Simulation summary

| Formula | Symmetry | System | Theory | Remark | Surface energy γ [J m⁻²] |
|---|---|---|---|---|---|
| CrNbTe5 | P21/m | (010) slab, film 9.3 angstroms in thickness | HISS | doubtful: it includes the strain energy of another functional's geometry | 0.62 |
| Tl3Fr2I5 | C2/m | (010) slab, film 5.1 angstroms in thickness | r2SCAN | - | 0.11 |
| W6Ta | R-3 | (10-10) slab, film 10.3 angstroms in thickness | PBEsol | - | 3.74 |
| ordered Hg0.4Zn0.6S0.8Se0.2 | I-4m2 | (100) slab, film 7.9 angstroms in thickness | PBEsol | - | 0.36 |
| YPd2Ge2 | I4/mmm | (100) surface, 8.4 Å film | r2SCAN | - | 1.40 |
| InGa4P5 | R3m | (11-20) surface, 7.8 Å film | r2SCAN | doubtful: it includes the strain energy of another functional's geometry | 0.81 |
| AgMgSr6 | I4/mmm | (100) slab, film 8.6 angstroms in thickness | PBEsol | - | 0.43 |
| Al2CuAgS4 | I-42m | (100) slab, film 5.3 angstroms in thickness | PBEsol | - | 1.16 |